Simulation summary

MgCu2-type W2Zr, biaxially strained by -3.6% in the (001) plane, cell otherwise fixed; PW91+SOC; density of states within about 0.2 eV of the Fermi energy 0.511 states/eV per atom